Calculated properties

compound  space group  system  method  remark  result
SnGe3Si6  Imm2, No. 44  (100) biaxial strain, ε∥ = +3%, ε⊥ = 0  BEEF-vdW  without LO-TO splitting  top zone-centre optical mode 442 cm-1
AlInNa2SeS3  P1, No. 1  -  HSE06  -  calculated energy gap 3.53 eV